{"compound": "monoclinic Al3AsSe3", "space_group": "Cm", "method": "r²SCAN+rVV10 and r²SCAN", "ν of the strongest IR band [cm^-1]": 316, "highest infrared intensity among the vibrational modes [km/mol]": 433, "sum of infrared (IR) band intensities [km/mol]": 2388, "highest polar LO phonon frequency [cm^-1]": 449}
{"compound": "orthorhombic Mg4STe3", "space_group": "Pmn21", "method": "r²SCAN+rVV10 and r²SCAN", "ν of the strongest IR band [cm^-1]": 315, "highest infrared intensity among the vibrational modes [km/mol]": 403, "sum of infrared (IR) band intensities [km/mol]": 2505, "highest polar LO phonon frequency [cm^-1]": 357}
{"compound": "stannite Cu2ZnSiS4", "space_group": "I-42m", "method": "DFT-r2SCAN", "ν of the strongest IR band [cm^-1]": 476, "highest infrared intensity among the vibrational modes [km/mol]": 1078, "sum of infrared (IR) band intensities [km/mol]": 2255, "highest polar LO phonon frequency [cm^-1]": 528}
{"compound": "YMgAlS4", "space_group": "Imma", "method": "DFT-r2SCAN", "ν of the strongest IR band [cm^-1]": 367, "highest infrared intensity among the vibrational modes [km/mol]": 875, "sum of infrared (IR) band intensities [km/mol]": 4280, "highest polar LO phonon frequency [cm^-1]": 457}
{"compound": "monoclinic BiPSr2Zn", "space_group": "P21/m", "method": "r²SCAN+rVV10 and r²SCAN", "ν of the strongest IR band [cm^-1]": 357, "highest infrared intensity among the vibrational modes [km/mol]": 612, "sum of infrared (IR) band intensities [km/mol]": 1798, "highest polar LO phonon frequency [cm^-1]": 386}
{"compound": "triclinic B2O5Sr2", "space_group": "P-1", "method": "DFT-r2SCAN", "ν of the strongest IR band [cm^-1]": 1346, "highest infrared intensity among the vibrational modes [km/mol]": 2413, "sum of infrared (IR) band intensities [km/mol]": 6592, "highest polar LO phonon frequency [cm^-1]": 1479}
{"compound": "BaPb2IF5", "space_group": "P4/nmm", "method": "DFT-r2SCAN", "ν of the strongest IR band [cm^-1]": 131, "highest infrared intensity among the vibrational modes [km/mol]": 839, "sum of infrared (IR) band intensities [km/mol]": 2903, "highest polar LO phonon frequency [cm^-1]": 373}
{"compound": "Mg2SiSe4", "space_group": "I-42m", "method": "r²SCAN+rVV10 and r²SCAN", "ν of the strongest IR band [cm^-1]": 289, "highest infrared intensity among the vibrational modes [km/mol]": 733, "sum of infrared (IR) band intensities [km/mol]": 2132, "highest polar LO phonon frequency [cm^-1]": 461}
{"compound": "orthorhombic HoS3Sc", "space_group": "Pnma", "method": "DFT-r2SCAN", "ν of the strongest IR band [cm^-1]": 240, "highest infrared intensity among the vibrational modes [km/mol]": 674, "sum of infrared (IR) band intensities [km/mol]": 3583, "highest polar LO phonon frequency [cm^-1]": 404}
{"compound": "monoclinic CoNiO6Y2", "space_group": "P21/c", "method": "r²SCAN+U and HSE06", "ν of the strongest IR band [cm^-1]": 493, "highest infrared intensity among the vibrational modes [km/mol]": 1110, "sum of infrared (IR) band intensities [km/mol]": 7778, "highest polar LO phonon frequency [cm^-1]": 672}
{"compound": "rhombohedral CrCuS2", "space_group": "R3m", "method": "r²SCAN and PBEsol+U", "ν of the strongest IR band [cm^-1]": 315, "highest infrared intensity among the vibrational modes [km/mol]": 546, "sum of infrared (IR) band intensities [km/mol]": 917, "highest polar LO phonon frequency [cm^-1]": 410}
{"compound": "tetragonal C4CoHgN4S4", "space_group": "I-4", "method": "r²SCAN and HSE06", "ν of the strongest IR band [cm^-1]": 2166, "highest infrared intensity among the vibrational modes [km/mol]": 4997, "sum of infrared (IR) band intensities [km/mol]": 6612, "highest polar LO phonon frequency [cm^-1]": 2193}
{"compound": "triclinic Bi2Cl7Tl", "space_group": "P-1", "method": "r²SCAN+rVV10 and r²SCAN", "ν of the strongest IR band [cm^-1]": 80, "highest infrared intensity among the vibrational modes [km/mol]": 259, "sum of infrared (IR) band intensities [km/mol]": 2542, "highest polar LO phonon frequency [cm^-1]": 284}
{"compound": "triclinic CuLi2O8W2", "space_group": "P-1", "method": "r²SCAN and HSE06", "ν of the strongest IR band [cm^-1]": 555, "highest infrared intensity among the vibrational modes [km/mol]": 3174, "sum of infrared (IR) band intensities [km/mol]": 12069, "highest polar LO phonon frequency [cm^-1]": 956}
{"compound": "monoclinic P2Rb3S8Sm", "space_group": "P21", "method": "r²SCAN+rVV10 and r²SCAN", "ν of the strongest IR band [cm^-1]": 607, "highest infrared intensity among the vibrational modes [km/mol]": 595, "sum of infrared (IR) band intensities [km/mol]": 3574, "highest polar LO phonon frequency [cm^-1]": 627}
{"compound": "monoclinic C2O6RbSm", "space_group": "C2/c", "method": "DFT-r2SCAN", "ν of the strongest IR band [cm^-1]": 1354, "highest infrared intensity among the vibrational modes [km/mol]": 2712, "sum of infrared (IR) band intensities [km/mol]": 8141, "highest polar LO phonon frequency [cm^-1]": 1625}